Task: estimate the transition-state theory with Eckart tunneling on r2SCAN-D4//ωB97X-D3(BJ) result for the homogeneous gas reaction in which Pt(CH2CHCH2)2 oxidatively adds HCl to afford PtH(CH2CHCH2)2Cl (remark: the same calculation in ωB97M-V missed its lab check on rates; may be far slower at low pressure).
Answer: log10 of the rate constant in cm³ molecule⁻¹ s⁻¹ (100 °C, high-pressure limit) -22.1, log10 of the rate constant in cm³ molecule⁻¹ s⁻¹ (200 °C, high-pressure limit) -20.1, log10 of the rate constant in cm³ molecule⁻¹ s⁻¹ (300 °C, high-pressure limit) -18.8 and log10 of the rate constant in cm³ molecule⁻¹ s⁻¹ (400 °C, high-pressure limit) -17.9

Q: What does ωB97M-V/SMD//B3LYP-D4 give for the first intermediate in the aqueous cleavage of the Ge-Ge bond of Ge(OGeH3)2(GeH3)-GeH3 (a cluster model of germanium under its native oxide) by HF (3 further explicit waters, etchant at 1 mol/L, associative path; at this point: adduct)?
A: The Ge-Ge Wiberg bond order (bond to the leaving group) is 0.92, the intrinsic atomic orbital charge on the central Ge is 0.94 e, the intrinsic atomic orbital charge on the leaving Ge is 0.24 e and the Ge-F Wiberg bond order (new bond) is 0.32.

Q: What does r²SCAN give for N_O-Li_Ga in β-gallium(III) oxide (net charge +3, O and Ga sites with O–Ga bond lengths of 1.84–1.94 Å (×3) and 1.84–1.87 Å (×4) respectively) (remark: such values missed their lab check)?
A: The initial-state O 1s binding-energy shift from the perfect crystal (one atom 1.4 Å from the defect's centre) is 3.85 eV, the initial-state O 1s binding-energy shift from the perfect crystal (one atom 1.8 Å from the defect's centre) is 3.58 eV, the initial-state O 1s binding-energy shift from the perfect crystal (one atom 2.2 Å from the defect's centre) is -0.62 eV, the initial-state O 1s binding-energy shift from the perfect crystal (one atom 2.7 Å from the defect's centre) is 1.24 eV, the initial-state O 1s binding-energy shift from the perfect crystal (one atom 2.9 Å from the defect's centre) is 1.20 eV and the initial-state O 1s binding-energy shift from the perfect crystal (one atom 3.2 Å from the defect's centre) is 1.08 eV.

Task: estimate the HSE06//r2SCAN+rVV10 result for the SrO-terminated (001) surface of tetragonal SrTiO3, bare before adsorbing 5.0 HF per nm² (A = 1.21 nm² per surface cell) (remark: a rebuilt layer, which a real surface needn't reach).
Answer: highest occupied level of the slab's upper half (relative to vacuum) -7.18 eV and lowest unoccupied level of the slab's upper half (relative to vacuum) -3.58 eV

Q: What does r²SCAN give for an O vacancy near the interface of SiO2 on the polar faces of 4H-SiC (5.2 Å into the amorphous SiO2 from interface 1, the Si face, (0001), of 4H-SiC against SiO2, total charge 0, reaction: Si-Si + NH3 → Si-NH2 + H-Si) (remark: one path at one site in one model; an end point may not be fully relaxed; the path dips below its start; the reactants have a lower arrangement; not checked against measurements)?
A: The energy of the initial state relative to the neutral site alone and NH3 in the gas is 0.10 eV.

Task: estimate the PBEsol ΔSCF on r2SCAN+rVV10 geometries result for a C atom (in C6H5CoO; bonded to H, 2 C and Co; one of 4 alike) of the adsorbed product of the step CoCp(CO)2 → Co(C5H5)(CO)* + CO* on clean (0001) surface of titanium (coverage 0.84 × 10¹⁴ cm⁻²) (remark: its lab check passed, but had no case like this; the product may have lower forms).
Answer: core-level C 1s binding energy (from the Fermi level, calibrated to one measured line) 284.61 eV

Task: estimate the HISS result for H_i-O_N in wurtzite aluminum nitride in No. 186 (spin-polarized, total moment 0 μB at charge state +2 and 1 μB at charge state +1, not the lowest-energy structure but a metastable one at charge state +2) (remark: one charge is never the lowest (negative U); the pair isn't bound at some charges; this method missed its lab check).
Answer: transition level above valence band (+2/+1) 3.96 eV and transition level below conduction band (+2/+1) 2.66 eV

Task: estimate the r2SCAN+rVV10 result for the band of the antisymmetric deformation of CH3 bonded to Si (6 modes per cell) at the reacting site after the step SiMe3(NMe2) → SiMe3* + NMe2* on W(110) bearing 0.5 ML O at threefold hollow sites in a (2×1) arrangement (A_cell = 1.1 nm²) (remark: such values missed their lab check in r2SCAN+rVV10; the product may have lower forms).
Answer: harmonic wavenumber (intensity-weighted mean) 1447 cm-1 and harmonic wavenumber with D in place of H 1042 cm-1

Task: estimate the HSE06 on r2SCAN geometries result for an extra Rh atom in amorphous SiO2 with one OH group per six Si (in charge state +1, mean value across supercells) (remark: not checked against measurements; the glass is a bond-switching model).
Answer: barrier to migrate 10 Å from its lowest site 0.80 eV

Q: What does r2SCAN+rVV10 give for the reaction Si-O + HCl → Si-Cl + H-O of one molecule with one Si-O bond in amorphous Al2SiO5 network (a single typical 1.63 Å bond between the attacked Si (bound to 4 O) and the leaving O (bound to 2 Si, bond angle 137°)) (remark: a learned potential made the glass; other bonds change too; includes a lasting rearrangement of the glass)?
A: The zero-point correction to the energy of the molecule beside the bond before it reacts (relative to the free gas and the empty glass) is 0.06 eV, the zero-point correction to the transition-state energy (relative to the free gas and the empty glass) is 0.11 eV and the zero-point correction to the reaction energy (from the free gas and the empty glass) is 0.13 eV.

Q: What does PBEsol on HSE06 geometries give for Al on Hf's site next to Lu on Hf's site in monoclinic HfO2 in P21/c (charge -1, spin 1/2, about C1 symmetry, nucleus: O with 3 Hf at 2.10 to 2.15 Å and 1 O at 2.18 Å, 2.18 Å from the atom with the most spin) (remark: this charge is never the stable one)?
A: The isotropic ¹⁷O hyperfine coupling a is -48.7 MHz, the axial ¹⁷O hyperfine coupling b (A∥ = a + 2b) is -62.5 MHz, the quadrupole coupling eQVzz/h of ¹⁷O is -5.21 MHz and the net spin on the atom (in its Voronoi cell) is 0.393 electrons.

Q: What does r²SCAN give for Os impurity in trigonal Ni2Al3 in No. 164 (element-rich limits at μ_i = μ_i(pure element) or where a vacancy formation energy reaches zero, other compounds neglected) (remark: this method missed its lab check; this route is in doubt)?
A: The equilibrium activation energy of diffusion by Al vacancies, from its most stable site (Ni-rich) is 3.75 eV and the equilibrium activation energy of diffusion by Al vacancies, from its most stable site (Al-rich) is 7.48 eV.

Q: What does r²SCAN give for a Ga atom (neighbours O at 1.88, 1.90, 1.94, 1.95 and 1.96 Å; nearest metal Ga at 2.91 Å; 2.62 Å from the defect) at interstitial H (charge +1; as a hydroxyl; nearest metals Ga at 2.3 Å, Ga at 2.5 Å, Ga at 2.6 Å, Ga at 2.7 Å and Ga at 2.9 Å) in amorphous In-Ga oxide (In:Ga = 1:5) (remark: not checked against measurements; a learned potential made the glass; without the cell's charged background, about 0.2 eV higher per unit of positive charge; with the core hole its sign may differ)?
A: The initial-state Ga 1s binding-energy shift (relative to its element's mean in the defect-free film) is 0.18 eV and the initial-state Ga 1s binding-energy shift (relative to the same atom without the defect) is 0.38 eV.

Task: estimate the HSE result for a Ga vacancy with added 2 H near the interface of Si3N4 on the polar faces of Al0.25Ga0.75N (3.2 Å into the Al0.25Ga0.75N from interface 1, the metal face, (0001), of Al0.25Ga0.75N against Si3N4) (remark: one site in one model; not checked against measurements).
Answer: passivation reaction energy (negative if exothermic) exchanging atoms with H2 molecules (Fermi level at mid-gap of Al0.25Ga0.75N) -5.21 eV

Task: estimate the r2SCAN on HSE06 geometries result for S on O's site next to Zr on Si's site in α-quartz SiO2 in P3221 (charge +3, spin 1/2, about C1 symmetry, nucleus: O with 1 Si at 1.66 Å and 1 Zr at 1.88 Å, 2.92 Å from the atom with the most spin).
Answer: quadrupole coupling eQVzz/h of ¹⁷O -2.56 MHz and net spin on the atom (in its Voronoi cell) 0.022 electrons

Task: estimate the PBEsol on HSE06 geometries result for Ni_Al in α-aluminum oxide in No. 167 (charge -2, spin 1/2, about C1 symmetry, nucleus: Ni with 4 O at 1.97 to 2.24 Å, part of the defect and with the most spin) (remark: not checked against measurements).
Answer: quadrupole coupling eQVzz/h of ⁶¹Ni 76.8 MHz

Q: What does GGA-PBEsol give for the solute element Au at the (111)-oriented free surface of cubic copper (Cu) in No. 225 (substitutional Au on a first-layer Cu site at the base of the {100}-microfaceted (A) step of unreconstructed (557), terrace width 12.4 Å, Au spacing 7.6 Å along the step) (remark: converged only to about 0.04 eV)?
A: The change in the work function from the clean surface's is 0.05 eV.

Q: What does HSE06-D3(BJ)//r2SCAN+rVV10 give for the etch step (*Si)(*SiH)2Si(OCH3) + HCl(g) → (*Si)(*SiH)SiCl(OCH3) + *SiH2 (HCl breaking the Si-Si chain bond) on Si(110) with a monolayer of H (one on each outermost Si atom) (1.25 nm² slab model) (remark: its k-points omit Γ, so the gap may be too wide)?
A: The theoretical gap of the thin slab with its surface states (before the step) is 2.52 eV, the highest occupied level of the slab (before the step, relative to vacuum) is -5.30 eV, the lowest unoccupied level of the slab (before the step, relative to vacuum) is -2.78 eV, the theoretical gap of the thin slab with its surface states (at the transition state) is 2.45 eV and the theoretical gap of the thin slab with its surface states (with the products adsorbed) is 2.49 eV.

Task: estimate the r2SCAN with HSE06 band edges result for As_N in monoclinic Al7BN8 in No. 8 (ordered alloy, 2a site coordinated by 1 B and 3 Al at an average distance of 1.83 Å, chemical potentials set to those of the pure elements) (remark: not converged with the cell's size; not checked against measurements).
Answer: formation energy with Fermi level in mid gap 5.41 eV and most stable charge with Fermi level in mid gap 0.00 e

Q: What does HSE give for As_O in wurtzite zinc oxide (spin-polarized, total moment 1 μB at charge state +2 and 2 μB at charge state +1, not the lowest-energy structure but a metastable one at charge state +2) (remark: one charge is never the lowest (negative U); a lower electronic state was found; such values missed their lab check)?
A: The relaxation energy (charge +2, from the geometry of charge +1) is 0.53 eV, the Huang Rhys factor (charge +2, from the geometry of charge +1) is 21, the effective phonon energy (charge +2, along the +2/+1 configuration coordinate) is 18 meV, the relaxation energy (charge +1, from the geometry of charge +2) is 0.64 eV, the Huang Rhys factor (charge +1, from the geometry of charge +2) is 23 and the effective phonon energy (charge +1, along the +2/+1 configuration coordinate) is 22 meV.

Q: What does optB88-vdW//rev-vdW-DF2 give for the MoCl5* + H* → MoCl4* + HCl* reaction on the tetragonal polymorph of MoSi2, (110) surface, Mo/Si-terminated (remark: this method puts whole depositions too far uphill)?
A: The reaction energy (each species adsorbed separately) is 0.68 eV.

Q: What does HSE06 ΔSCF give for an O atom (bonded to 3 Hf at 2.00 to 2.14 Å; 2.7 Å from the defect's centre; 5.0 Å into the amorphous HfO2 from the interface) at interstitial H (charge +1; 5.7 Å into the amorphous HfO2 from the interface) in a stack of a-HfO2/a-InGa3Zn2O8 stack (remark: atoms' shifts narrowly missed their lab check; one small model of the interface; includes a wider rearrangement of the stack)?
A: The core-level O 1s binding-energy shift (relative to the same atom without the defect) is 0.41 eV.

Task: estimate the DD-RSH-CAM result for Rh_Cd in zinc blende cadmium telluride in No. 216 (remark: this charge state isn't settled).
Answer: distance from the Rh atom to its nearest neighbour, Te (charge +1) 2.65 Å, displacement of the Rh atom from the lattice site (charge +1) 0.04 Å, distance from the Rh atom to its nearest neighbour, Te (charge 0) 2.70 Å, displacement of the Rh atom from the lattice site (charge 0) 0.07 Å, distance from the Rh atom to its nearest neighbour, Te (charge -1) 2.69 Å and displacement of the Rh atom from the lattice site (charge -1) 0.21 Å

Task: estimate the HSE06 on r2SCAN geometries result for a Ga atom (with a share of the trapped electrons; neighbours O at 1.87, 1.89 and 1.90 Å; nearest metal Ga at 2.59 Å; 1.54 Å from the defect) at an O vacancy (charge 0; the missing O was bonded to 2 Ga and 1 Zn; nearest metals Ga at 1.5 Å, Ga at 1.6 Å, Zn at 2.2 Å, Zn at 3.6 Å and Zn at 3.6 Å) in a-InGaZnO (In:Ga:Zn = 1:4:1) (remark: such values missed their lab check; a learned potential made the glass).
Answer: quadrupole coupling C_Q of ⁷¹Ga 19.9 MHz and field-gradient asymmetry η 0.64

Task: estimate the vdW-DF2 result for NHMe2/Nb(110) (bare surface) (molecular adsorption, coverage 0.81 nm⁻²).
Answer: shortest bond from adsorbate N to surface Nb 2.48 Å

Task: estimate the HSE06 on r2SCAN+rVV10 geometries result for a bilayer of α-In2Se3-type In2Te3 (fourfold side up) on α-In2Se3-type In2Te3 (fourfold side down) in AbBcA BcAaB stacking (sites lettered from the bottom, anions in capitals) (remark: not checked against measurements; a layer's own planes slip at some shifts, so it may keep its form only by symmetry).
Answer: valence band maximum relative to the vacuum above (at 0.33 of the way from Γ to M) -4.879 eV, share of the valence band maximum on layer 1 from the bottom 50 %, share of the valence band maximum on layer 2 from the bottom 50 %, conduction band minimum relative to the vacuum above (at Γ) -3.808 eV, share of the conduction band minimum on layer 1 from the bottom 50 % and share of the conduction band minimum on layer 2 from the bottom 50 %

Q: What does ωB97X-D3(BJ) give for the gas-phase formation of InF2I and SiH2FI from InF3 and SiH2I2 via ligand exchange?
A: The reaction entropy at 298 K and 1 bar is 11.4 J/(mol K) and the zero-point contribution to the reaction enthalpy is 2.3 kJ/mol.

Task: estimate the r²SCAN result for Be diffusion via vacancies in hexagonal vanadium aluminum carbide (V2AlC) in No. 194 (replacing aluminum, with an aluminum-site vacancy as its partner) (remark: this method missed its lab check).
Answer: activation energy of diffusion at a fixed vacancy concentration 0.95 eV

Q: What does transition-state theory with Eckart tunneling on PW6B95-D3(BJ)//ωB97X-D3(BJ) give for the gas-phase conversion of Ga(C2H5)3 to Ga(C2H5)2Br via protonolysis by HBr with release of C2H6 (remark: the same calculation in ωB97M-V missed its lab check on rates)?
A: The log10 of the rate constant in cm³ molecule⁻¹ s⁻¹ (100 °C, high-pressure limit) is -14.1, the log10 of the rate constant in cm³ molecule⁻¹ s⁻¹ (200 °C, high-pressure limit) is -14.0, the log10 of the rate constant in cm³ molecule⁻¹ s⁻¹ (300 °C, high-pressure limit) is -13.8 and the log10 of the rate constant in cm³ molecule⁻¹ s⁻¹ (400 °C, high-pressure limit) is -13.7.

Task: estimate the HISS result for near-interface O interstitial in the o-HfO2(100)/a-SiO2 stack (1.2 Å into the amorphous SiO2 from interface 1, bonded to 2 O at charge +2, bonded to 1 Hf + 1 Si at charge -2, Fermi level at the VBM of orthorhombic HfO2, against O2 molecules) (remark: one site in one model; includes a wider rearrangement of the stack; the defect moves or rebonds away from this site; its depth differs with its charge; not checked against measurements).
Answer: formation energy (charge +2) -2.61 eV and formation energy (charge +1) -1.39 eV

Task: estimate the RPBE on r2SCAN geometries result for Pt diffusion via vacancies in orthorhombic iridium monosilicide (IrSi) in No. 62 (Si sublattice, paired with V_Si, lattice parameters b < a < c, rich limits at the elemental references or the onset of spontaneous vacancy formation, other compounds not considered) (remark: the same calculation in r2SCAN missed its lab check; an upper bound; diffusion in real samples may be far faster).
Answer: activation energy of diffusion with equilibrium vacancies (Ir-rich) 2.14 eV and activation energy of diffusion with equilibrium vacancies (Si-rich) 3.46 eV

Q: What does rev-vdW-DF2//r2SCAN+rVV10 give for the ligand transfer F* + AlCl(CH3)2 → CH3* + AlFCl(CH3), which hands CH3 to a top La atom (originally bonded to 9 F; already with 2 CH3 in place of as many F) on (0001) surface of LaF3 (A = 1.33 nm² per surface cell) (remark: r2SCAN+rVV10 missed its lab check on barriers; a higher saddle may lie on the way)?
A: The activation barrier (from the adsorbed state) is 2.03 eV, the transition-state energy (relative to the separated reactants) is 0.47 eV and the reverse barrier (from the adsorbed products) is 1.20 eV.